DFT results

| Crystal | Space group | Case | Functional | Remark | IP [eV] | experimental value |
|---|---|---|---|---|---|---|
| lithium gallium sulfide (LiGaS2) | P-3m1 | (10-10) facet, 9.2 Å film | PBEsol | - | 6.27 | - |
| trigonal Te | P3121 | (0001) facet, 5.9 Å film | PBE | - | 5.57 | Te (P3121): ionisation energy = 4.9 eV (photoemission threshold) |
| Si3C2Ge | Imm2 | (100) surface, 9.4 Å film | PBEsol | - | 5.31 | - |
| zincblende InP | - | (1 1 0) facet, 16.8 Å film | PBE | - | 5.18 | ionisation energy = 5.69 eV ((110) face, photothreshold) |
| Al2In2BP5 | Cm | (0 1 0) facet, 5.8 Å film | PBE | - | 5.33 | - |
| TiPBr | P3m1 | isolated sheet, 1 layer | LDA | doubtful | 5.69 | - |
| ordered Mg0.2Zn0.8S | R3m | (11-20) facet, 5.7 Å film | LDA | - | 6.13 | - |
| ordered InAs0.5Sb0.5 | P3m1 | (11-20) facet, 8.9 Å film | HSE06 | - | 5.26 | - |